Calculated properties

We ran DD-r2SCAN on a bromine-for-oxygen substitution in bixbyite indium oxide (spin magnetic moments of 0 and 1 μB in charge states +3 and +2, respectively) (remark: the host itself traps this carrier about as well) and found that its (3+/2+) defect level above the top of the valence band is 0.61 eV and its (3+/2+) defect level below the bottom of the conduction band is 2.91 eV.
We ran r2SCAN meta-GGA on Mg on Ti's site in amorphous Ti38B25N37 (mean over sites) (remark: not checked against measurements; a learned potential made the glass; some hops don't start from their lowest state; sites were chosen for an easy hop of the host's atom) and found that its defect-pair binding energy with a neighbouring V_Ti (positive: attractive, negative: repulsive) is 0.20 eV, its jump barrier into an adjacent titanium vacancy is 0.29 eV and its ΔE$_{a}$ vs Ti self-diffusion, vacancy hop (barrier difference − binding) is -1.32 eV.
We ran r2SCAN on r2SCAN+rVV10 geometries on a Hf atom (bonded to H and 4 Cl) of intact adsorbed HfCl4 on β-Si3N4(0001) with 6.0 Si-H and 6.0 NH per nm² (adsorbate coverage of 0.67 per nm²) and found that its Bader atomic charge q(Hf) in the electronic ground state is 2.32 e.
We ran r2SCAN meta-GGA on Zr migration by the vacancy mechanism in OsAl (space group Pm-3m) (starting from Zr on Os's site and a vacancy of Os, whose lowest pair has Zr moved to Al's site) and found that its QTAIM (Bader) net atomic charge of Zr at the saddle point is 1.35 e, its μ(Zr) at the transition state is 0 Bohr magnetons, its relaxation volume at the saddle point is 12.6 Å³, its minimum Zr-Al distance at the transition state is 2.77 Å and its minimum Zr-Os distance at the transition state is 2.85 Å.
We ran PBEsol ΔSCF on r2SCAN geometries on a Ti atom (bonded to 3 N at 2.04 to 2.13 Å, 1 O at 2.25 Å and 1 Si at 2.57 Å; bonded to the added Si; in the electrode's outer plane that the polarization points towards) at Si on Zr's site (2.1 Å into the orthorhombic Hf0.5Zr0.5O2 from the electrode's outer plane that the polarization points towards) in a stack of o-Hf$_{0.5}$Zr$_{0.5}$O$_{2}$ layer with a TiN(111) electrode on each side (remark: atoms' shifts narrowly missed their lab check; one small model of the interface; includes a wider rearrangement of the stack; atoms move off their sites; the stack's own moments are left out) and found that its Ti 2p binding energy shift with respect to the same atom without the defect is -0.33 eV, its initial-state component of the Ti 2p CLS vs. the same atom in the defect-free cell is -0.45 eV and its final-state (screening) contribution to the Ti 2p binding energy shift relative to the same atom in the defect-free structure is 0.12 eV.
When polar ZrO$_{2}$ (Pca2_1, No. 29) with 12.5% Al occupancy of the cation positions, the dopants grouped on adjoining sites and 3.12% of the O positions left empty to compensate (cell and ions relaxed to zero stress, Zr$_{28}$Al$_{4}$O$_{62}$ cell, single-domain state, 1 along the long axis, 3 along P measured from the fluorite phase) is calculated with r2SCAN meta-GGA (remark: not checked against measurements; uncertain, as one strain is very soft), the d33 piezoelectric coefficient is -6.2 pm/V, the d31 piezoelectric coefficient is -5.9 pm/V, the d32 piezoelectric coefficient is -6.8 pm/V, the d15 piezoelectric coefficient is -2.9 pm/V and the d24 piezoelectric coefficient is 8.1 pm/V.
We ran r2SCAN molecular dynamics on the recoil ejection of HfF from the surface of fluorinated monoclinic HfO2(001), with 7.6 bridging F per nm², then modified (O replaced by 2 F: 0.9 per nm²) (kick along the outward normal to the group HfF as a whole, which has 3 Hf-O and 3 Hf-F bonds to the surface and whose Hf lies 1.70 Å below the highest atom, 1.06 nm² cell at 0 K, one trajectory after a recoil of 16.03 eV, the departing fragment being the kicked atoms with any ligands that hung on them, less any that have broken away) (remark: may be off, as the trajectory didn't conserve energy well) and found that its elevation gain of the departing fragment at 14.47 fs is 0.56 Å, its elevation gain of the departing fragment at 26.7 fs is 1.01 Å, its elevation gain of the departing fragment at 41.57 fs is 1.50 Å, its elevation gain of the departing fragment at 59 fs is 2.00 Å, its elevation gain of the departing fragment at 82.78 fs is 2.55 Å and its elevation gain of the departing fragment at 107.59 fs is 3.01 Å.
When F/Rh(100) (fluorine overlayer of 10.4 atoms/nm² (6 per cell), most loosely bound atom at its most stable binding site, others left adsorbed) is calculated with rev-vdW-DF2, the F height above the topmost atoms of the clean surface is 1.59 Å, the nearest-neighbor F–Rh distance is 2.07 Å, the distance from F to its nearest F neighbor in the adlayer is 2.86 Å and the Bader charge on F is -0.54 e.
We ran rev-vdW-DF2//r2SCAN+rVV10 on the etch step (*Ge)GeH2(OH) + H(g) → *Ge• + GeH3(OH)(g) (H• breaking the last Ge-Ge back bond) on H-terminated Ge(111) with one H per top-layer Ge atom (surface unit cell of 1.25 nm²) (remark: r2SCAN+rVV10 missed its lab check on barriers; no saddle was found; semilocal DFT tends to lower or remove radicals' barriers) and found that its overall activation barrier including product desorption (maximum energy increase from any state to a subsequent one) is 0.23 eV.
We ran LAK on r2SCAN geometries on a Zn atom (bonded to 4 O; 2.82 Å from the defect) at an O vacancy holding two H (charge 0; as two H on metals; the missing O was bonded to 2 Ga and 1 Zn; nearest metals Zn at 1.7 Å, Ga at 1.9 Å, Ga at 2.1 Å, Ga at 3.1 Å and Zn at 3.3 Å) in a-InGaZnO (In:Ga:Zn = 1:2:1) (remark: such values missed their lab check; a learned potential made the glass) and found that its C_Q (e²qQ/h) of ⁶⁷Zn is 19.4 MHz.
When Ru migration by the interstitial mechanism in HfSiO4 (space group I41/amd) (path: the lowest for long-range travel along one line, charge +1) is calculated with HSE06 hybrid DFT (remark: a change of spin could lower the barrier; not checked against measurements), the activation energy for migration is 1.38 eV and the pressure derivative of the migration barrier, dE_m/dP is 2.1 Å³.
When an N atom (in C12H33HfN4, which has no bond to the surface; bonded to 2 C and Hf; one of 3 alike) of reacted Hf(NEtMe)4 (turned into C12H33HfN4 (with H from the slab, with no bond to the surface)) on Ru(0001) fully covered with fcc-site H (adsorbate coverage of 0.63 per nm²) is calculated with r2SCAN+rVV10 (remark: other products may be lower), the shortest N–C bond length is 1.45 Å, the longest N-C bond distance is 1.46 Å, the N–Hf bond length is 1.99 Å and the height above the topmost non-hydrogen atom of the adsorbate-free surface is 5.1 Å.
When a Zn atom (bonded to 4 O; 2.30 Å from the defect) at an O vacancy with one H 4.1 Å away (charge -1; as H on metal; the missing O was bonded to 2 Ga and 1 Zn; the metals nearest to the vacant site are In at 2.0 Å, In at 2.1 Å, In at 2.4 Å, Ga at 2.8 Å and Ga at 3.5 Å) in amorphous InGaZnO4 is calculated with HSE06 on r2SCAN geometries (remark: such values missed their lab check; a learned potential made the glass; it may ionize in a larger cell; metals trap two of the electrons, and in HSE06 such forms are almost never as stable as charge +1), the C_Q (e²qQ/h) of ⁶⁷Zn is 17.5 MHz.
When the reaction Ge-Se + NH3 → Ge-NH2 + H-Se of one molecule with one Ge-Se bond in GeSe$_{2}$ (amorphous) (single typical site: bond length 2.38 Å, Ge under attack with 4 Se neighbors, departing Se with 2 Ge neighbors and a bond angle of 80°) is calculated with transition-state theory on r2SCAN+rVV10 (remark: not checked against measurements; a learned potential made the glass; a higher saddle may lie on the way; no tunnelling or back reaction), the base-10 logarithm of the ZPE-inclusive rate prefactor in s⁻¹ at 900 °C is 11.4.
When gaseous SnH (name: tin monohydride) is calculated with binary-encounter-Bethe (BEB) theory on G0W0 levels//ωB97X-D3(BJ) (remark: not checked against measurements), the electron energy at the ionization cross section maximum is 42 eV.
When oxygen vacancy with incorporated nitrogen near the interface between amorphous HfO$_{2}$ and the amorphous Al$_{2}$O$_{3}$ beneath it (distance from interface 1 into the amorphous Al$_{2}$O$_{3}$: 0.1 Å) is calculated with r2SCAN meta-GGA (remark: one site in one model; includes a wider rearrangement of the stack; not checked against measurements), the energy required to remove the N atom to a free neutral atom at fixed defect charge -1 is 9.35 eV and the E$_{bind}$ of N (isolated-atom reference, positive = stable against loss of the atom), E$_{F}$ at the amorphous HfO$_{2}$ CBM is 9.35 eV.